- copper nickel sulfide CuNi<sub>3</sub>S<sub>4</sub> (P-43m): LDA density of states within about 0.2 eV of the Fermi energy 0.893 states/eV per atom
- yttrium tantalum bismuth oxide YTaBi<sub>2</sub>O<sub>8</sub> (Cmmm): HSE06 density of states within about 0.4 eV of the Fermi energy 0.132 states/eV per atom
- Fe<sub>5</sub>Pt<sub>3</sub> intermetallic (I-4m2): PBEsol density of states within about 0.2 eV of the Fermi energy 1.008 states/eV per atom, spin polarization ratio near the Fermi energy -35.37 %, maximum spin magnetic moment on a single atom 2.868 μB
- Sc3SnO2 (P63/mmc): PBEsol density of states within about 0.4 eV of the Fermi energy 0.488 states/eV per atom